Calculations on the band of the O-H stretch of hydrogen-bonded OH bonded to Si (the higher in wavenumber of 2 such; one mode per cell) at the reacting site after the step Sn-O-H* + HfCl4 → Sn-O-HfCl3* + HCl (earlier: SnCl4 binds at O-H and loses Cl as HCl, then H2O replaces the grafted group's Cl with OH, releasing HCl (three times)) on (101)-oriented alpha-cristobalite SiO2 with 4.9 Q3 Si-OH surface sites per nm² (supercell cross-section 1.6 nm²) with PBEsol (remark: not checked against measurements; the product may have lower forms; rough, from few k-points) yield an IR intensity per cell summed over both in-plane directions of 270 km/mol.
Calculations on the band of the antisymmetric C-H stretch of CH3 bonded to Ga (4 modes per cell) at the reacting site before the step O-GaMe2* + H2O → O-GaMe(OH)* + CH4 (earlier: GaMe3 binds at O-H and loses Me as CH4) on amorphous InGaZnO4 with a surface OH density of 6.9 nm⁻² (supercell cross-section 1.2 nm²) with r2SCAN+rVV10 (remark: not checked against measurements; one small patch, and a learned potential made the glass) yield an infrared band strength per cell for out-of-plane polarisation of 20 km/mol.
With r2SCAN+rVV10, we obtain for the band of the twist of NH2 bonded to Hf and Si (mixed with the wag of NH2 bonded to Hf and Si; 2 modes per cell) at the reacting site before the step N-H* + N-HfCl3* → (N)2HfCl2* + HCl (earlier: HfCl4 binds at N-H and loses Cl as HCl) on (0001)-oriented β-Si3N4 with 6.0 NH2 and 6.0 NH surface species per nm² (supercell cross-section 1.5 nm²) (remark: not checked against measurements) an infrared band strength per cell for out-of-plane polarisation of 14 km/mol.
Calculations on the band of the up-and-down vibration of H bonded to three Ru (one mode per cell) at the reacting site after the step aniline → NHPh* + H* (aniline dissociates at a bond to H) on bare ruthenium (0001) substrate (supercell cross-section 1.0 nm²) with r2SCAN+rVV10 (remark: not checked against measurements; the product may have lower forms) yield an infrared band strength per cell for out-of-plane polarisation of 0.4 km/mol.
Calculations on the band of the rock of CH3 bonded to Si (the highest in wavenumber of 3 such; 3 modes per cell) at the reacting site after the step N-H* + SiMe3(NMe2) → N-SiMe3* + HNMe2 on fully passivated Si(100)-2×1 with one NH2 on each dimer atom along one side of the row and one H on each along the other (supercell cross-section 1.2 nm²) with PBEsol (remark: not checked against measurements; the product may have lower forms; rough, from few k-points) yield an IR intensity per cell summed over both in-plane directions of 340 km/mol.
Calculations on the band of the antisymmetric N-C stretch of CH3 bonded to N (mixed with the rock of CH3 bonded to N; the 3rd highest in wavenumber of 3 such; 3 modes per cell) at the reacting site after the step Ti(NMe2)4 → Ti(NMe2)3* + NMe2* on bare iridium (111) substrate (supercell cross-section 1.0 nm²) with r2SCAN+rVV10 (remark: not checked against measurements; the product may have lower forms) yield an infrared band strength per cell for out-of-plane polarisation of 0.3 km/mol.
Calculations on the band of the O-H stretch of OH bonded to two Al (the higher in wavenumber of 2 such; 3 modes per cell) at the reacting site before the step Ru(chd)(CO)3 → Ru(chd)(CO)2* + CO (chd = 1,3-cyclohexadiene) on hydroxyl-covered (0001) face of alpha-Al2O3 with 15.3 bridged OH groups/nm² (supercell cross-section 1.4 nm²) with PBEsol (remark: not checked against measurements; rough, from few k-points) yield an IR intensity per cell summed over both in-plane directions of 14 km/mol.
With r2SCAN+rVV10, we obtain for the band of the bend of GeH bonded to three Ge (2 modes per cell) at the reacting site before the step S-H* + MoO2Cl2 → S-MoO2Cl* + HCl on fully passivated Ge(100)-2×1 with one SH on each dimer atom along one side of the row and one H on each along the other (supercell cross-section 1.3 nm²) (remark: not checked against measurements) an infrared band strength per cell for out-of-plane polarisation of 0.1 km/mol.